Calculated properties

Tl2GeTa2O4(BO4)(AsO4) [P2_12_12_1] was studied in r2SCAN, where its density equals 7.13 g/cm³, its energy above the convex hull of competing phases equals 24 meV atom⁻¹ and its cohesive energy (E_coh) equals 5.71 eV atom⁻¹.